DFT results

RPBE gives hexagonal TaN (space group P-6m2) (WC-type, [0001] tension under a constant hydrostatic pressure of 4 GPa, other stress components relaxed, stress and strain relative to the hydrostatic state) a true stress at 1% tensile strain of 7.34 GPa, a true stress at 2.5% tensile strain of 17.7 GPa, a true stress at 5% tensile strain of 33.5 GPa, a true stress at 7.5% tensile strain of 47.5 GPa, a true stress at 10% tensile strain of 60.0 GPa and a true stress at 12.5% tensile strain of 70.9 GPa.
r²SCAN+rVV10 gives In-doped polar orthorhombic HfO2 (Pca2₁) with In on 18.8% of cation sites and charge-compensating vacancies on 4.69% of O sites (stress-free, Hf26In6O61 SQS supercell, one configuration) an average Bader charge of In of 2.00 e, an average Bader charge of Hf of 2.72 e and an average Bader charge of O of -1.36 e.
ωB97M-V//ωB97X-D3(BJ) predicts that the gas-phase dissociative ionization e⁻ + MgH(iPr) → Mg(iPr) + H⁺ + 2 e⁻ (remark: not checked against measurements) has a thermochemical threshold Eth(0 K) of 16.41 eV.
r²SCAN+rVV10 with HSE06 band edges predicts that the point defect Ta_i in ZnTe (remark: a lower state may be missing; such peaks were too low in GaN) has a free-to-bound emission peak (radiative hole capture, initial q = +1) of 1.03 eV.
HSE06-D3(BJ)//r²SCAN+rVV10 predicts that the reaction Ge-H* + SiMe3(NMe2) → Ge-NMe2* + SiHMe3 (SiMe3(NMe2) = (dimethylamino)trimethylsilane) on Ge(100) (2×1) reconstructed surface with every dimer atom capped by one H (lateral cell area: 1.28 nm²) (remark: not checked against measurements) has a reaction energy with the products still adsorbed, referenced to the separated reactants of 0.02 eV, a reaction energy between isolated reactants and isolated products of 0.31 eV and a gaseous product desorption energy of 0.29 eV.
rev-vdW-DF2 predicts that decomposition of adsorbed SiFN(CH3)2 to adsorbed N(CH3)2 and adsorbed SiF on Co/Si-terminated CoSi(100) (remark: not checked against measurements) has a ΔE of reaction with adsorbates at infinite separation of 0.34 eV.
HSE06-D3(BJ)//r²SCAN+rVV10 gives the reaction Ru(EtCp)* + H2 → RuH(EtCp)* + H* (with that H on an atom that held the fragment) on amorphous HfO2 (6.7 OH per nm²) with Ru(EtCp)2 chemisorbed at a surface O-H site as O-Ru(EtCp)* after loss of one ethylcyclopentadiene molecule (lateral cell area: 1.19 nm²) (remark: not checked against measurements; one patch of a glass that a learned potential made; the adsorbed molecule has a nearly broken bond; the reference surface relaxed to a lower form) a reaction barrier from the adsorbed state of 0.70 eV.
transition-state theory on r²SCAN+rVV10 predicts that H2 adsorbed on Ru(0001), with a quarter layer of O in hcp hollows (2×2) (1.01 nm² cell, gas at 10 Pa) (remark: not checked against measurements) has a log10(equilibrium coverage) of the molecularly adsorbed species at 250 °C, as a fraction of sites and with reactions neglected of -3.5.
r²SCAN ΔSCF on r²SCAN+rVV10 geometries gives an N atom (in C6H18N3Si; bonded to 2 C and Si, and to Co of the surface; one of 2 alike) of reacted SiH(NMe2)3 (split into C6H18N3Si (on Co) and H (on Co)) on adsorbate-free Co (0001) facet (adsorbed at a surface density of 1.19 × 10¹⁴ per cm²) (remark: not checked against measurements; other products may be lower) a work-function-corrected N 1s BE shift (adsorbate-free surface Φ added) relative to N coordinated to 2 C and one Si in tris(dimethylamino)silane (TDMAS) vapor of -0.02 eV, an initial-state part of the N 1s shift (relative to N bonded to 2 C and Si in gaseous SiH(NMe2)3, after adding the adsorbate-free surface's work function) of 2.54 eV and a final-state (screening) part of the N 1s shift (relative to N bonded to 2 C and Si in gaseous SiH(NMe2)3, after adding the adsorbate-free surface's work function) of -2.56 eV.
RPBE//PBE0-D3(BJ) predicts that the gas-phase reaction CoF2 → CoF + F has a reaction enthalpy ΔrH at T = 298 K of 503.0 kJ/mol.
transition-state theory on optB88-vdW//r²SCAN+rVV10 (no better than guessing on published processes) predicts that the initial uptake of isopropoxodimethylaluminium after the inhibitor acetylacetone (enol) (100 Pa; a layer with a one-molecule gap in each cell wherever it stays) on clean Cu(111) vs. amorphous SiO2 with 4.1 OH/nm² (partial pressure of the precursor: 10 Pa) (remark: r2SCAN+rVV10 missed its lab check on sticking probabilities; first steps on ideal surfaces, not a film's selectivity; one patch of a glass that a learned potential made; the limits are for a further step that takes 1 s or no time; the reference surface relaxed to a lower form; the slab has a lower form; this approach missed its lab check on selectivity; uptake on Cu(111) is rough; uptake on SiO2 may be too high) has a log10 uptake-rate ratio, Cu(111) over SiO2, at 350 °C (lower bound) of -1.3 and an upper end of the range of log10(rate on Cu(111) / rate on SiO2) for uptake at 350 °C of -0.2.
LAK on r²SCAN geometries gives an O atom (bonded to 1 In, 1 Ga and 2 Zn; 3.28 Å from the defect) at an O vacancy (charge +2; the missing O was bonded to 1 In and 3 Zn; nearest metals Zn at 2.2 Å, In at 2.4 Å, Zn at 2.8 Å, Ga at 3.0 Å and Zn at 3.0 Å) in amorphous In-Ga-Zn-O (In:Ga:Zn = 1:3:6) (remark: such values missed their lab check; a learned potential made the glass) a ¹⁷O NMR quadrupolar coupling parameter C_Q of 1.53 MHz.